Calculated properties

formula	functional	remark	result
reaction Ru(MeCp)2(g) + 17/2 CH3OH(g) → Ru(s) + 17/2 CO(g) + 12 CH4(g)	RPBE//rev-vdW-DF2	this method missed its lab check, putting depositions too far uphill	ΔE$_{elec}$ of reaction -2.16 eV; free energy of reaction, ΔG$_{r}$, at 200 °C and a partial pressure of 1 bar for each gas -10.70 eV; free energy of reaction, ΔG$_{r}$, at 300 °C and a partial pressure of 1 bar for each gas -12.22 eV; free energy of reaction, ΔG$_{r}$, at 400 °C and a partial pressure of 1 bar for each gas -13.73 eV
CH$_{3}$CH$_{2}$CHCH$_{2}$(ads) on PtSi(011) (b < a < c setting) with outermost Si layer	r²SCAN+rVV10//rev-vdW-DF2	the same calculation in rev-vdW-DF2 missed its lab check	adsorption energy E$_{ads}$ (negative = bound) -2.17 eV; ΔE$_{form}$ (ref. CH$_{4}$(g) and H$_{2}$(g)) 1.72 eV